DFT results

Task: estimate the RPBE against the same structure result for barium silicide (BaSi2) (P6/mmm) (compare: structure).
Answer: RPBE energy relative to the lower-energy structure reported for its trial 68 meV per atom

Task: estimate the RPBE against the same structure result for lithium aluminum hydride (LiAlH4) (I41/a) (compare: structure).
Answer: RPBE energy relative to the lower-energy structure reported for its trial 24 meV per atom

Task: estimate the RPBE against the same structure result for lithium fluoride (LiF) (P42/mnm) (compare: structure).
Answer: RPBE energy relative to the lower-energy structure reported for its trial -33 meV per atom

Task: estimate the RPBE against the same structure result for B2 LuAu (compare: structure).
Answer: RPBE energy relative to the lower-energy structure reported for its trial 5 meV per atom